Simulation summary

Task: estimate the DFT (LDA) result for a (100) film of WMoSi4 (about 8 Å thick ({001} on the underlying tetragonal axes), with Ge for the outermost Si).
Answer: density of states within about 0.2 eV of the Fermi energy 0.590 states/eV per atom

Q: What does DFT-PBEsol give for a (0001) slab of hcp metallic silver (space group P6$_3$/mmc) (12.0 Å film)?
A: The density of states within about 0.2 eV of the Fermi energy is 0.298 states/eV per atom.

Q: What does DFT-PBEsol give for a (110) slab of MnAu$_4$ (space group I4/m) (9.1 Å film)?
A: The density of states within about 0.2 eV of the Fermi energy is 0.368 states/eV per atom, the spin polarisation in the vicinity of the Fermi level is -24.12 % and the maximum local spin moment is 3.988 μ_B.

Task: estimate the DFT (LDA) result for a (111)-cut slab of AuIn$_2$ (about 11 Å thick).
Answer: density of states within about 0.2 eV of the Fermi energy 0.422 states/eV per atom

Q: What does DFT-PBE give for a (001) slab of Ni$_3$Ga$_4$ (space group C2/m) (9.1 Å film)?
A: The density of states within about 0.2 eV of the Fermi energy is 0.531 states/eV per atom.

Q: What does DFT (r2SCAN) give for a (0001) slab of Mn$_3$Ir (space group P6$_3$/mmc) (4.0 Å film) (remark: doubtful)?
A: The density of states within about 0.2 eV of the Fermi energy is 1.054 states/eV per atom.

Task: estimate the DFT-PBE result for Heusler MnRh2Ge (space group Fm-3m).
Answer: density of states within about 0.2 eV of the Fermi energy 0.505 states/eV per atom, mean Fermi speed 3.918 10⁵ m/s, spin polarisation in the vicinity of the Fermi level 8.60 % and maximum local spin moment 3.587 μ_B

Task: estimate the DFT-PBE result for the (111) surface of L12 Ni3Fe (space group Pm-3m) (4.1 Å film) (remark: doubtful).
Answer: density of states within about 0.2 eV of the Fermi energy 1.245 states/eV per atom

Task: estimate the DFT (r2SCAN) result for a (100) slab of YTaGa$_6$ (space group I4mm) (8.0 Å film) (remark: doubtful: the cells may differ in a second way, such as a distortion that only some of them made, so their differences needn't come from the stated change).
Answer: density of states within about 0.2 eV of the Fermi energy 0.384 states/eV per atom

Q: What does DFT-PBE give for a (010) slab of ordered NiGe$_{0.5}$Si$_{0.5}$ (space group Pmc2$_1$) (17.2 Å film)?
A: The density of states within about 0.2 eV of the Fermi energy is 0.452 states/eV per atom.

Task: estimate the DFT (LDA) result for a sheet of Hf4SeS3Te4 (space group P3m1) (1 layer).
Answer: density of states within about 0.2 eV of the Fermi energy 0.192 states/eV per atom

Task: estimate the WC result for a (100) slab of IrNiGeSi (space group Pmn2$_1$) (7.1 Å film).
Answer: density of states within about 0.2 eV of the Fermi energy 0.540 states/eV per atom

Q: What does DFT-PBE give for a (100) slab of NiCu$_2$ (space group C2/m) (7.6 Å film)?
A: The density of states within about 0.2 eV of the Fermi energy is 1.038 states/eV per atom.

Q: What does DFT-PBEsol give for a (110) slab of WMo$_2$ (space group I4/mmm) (8.9 Å film)?
A: The density of states within about 0.2 eV of the Fermi energy is 0.837 states/eV per atom.

Q: What does DFT (r2SCAN) give for a (110) slab of NiAgCu$_2$ (space group P4mm) (5.7 Å film)?
A: The density of states within about 0.2 eV of the Fermi energy is 0.646 states/eV per atom.

Task: estimate the RPBE result for a (100) slab of Ga$_2$Ta$_3$ (space group P4/mbm) (10.2 Å film).
Answer: density of states within about 0.2 eV of the Fermi energy 0.654 states/eV per atom